Computed values

DFT-HSE06 predicts that an adatom of Bi on free-standing monolayer PdSe2 (pentagonal) (remark: such sites, shapes and spins missed their lab check) has a height of the Bi atom above the sheet's outer atomic plane (charge +1) of 0.88 Å.